Formula & Method & Minimum interfacial distance [Å] & Interface dipole [eV] \\
\hline
Fm-3m LaBi(100) on P63mc CdBr2(0001) [4H polytype] & r2SCAN+rVV10 & 3.48 & -0.0992 \\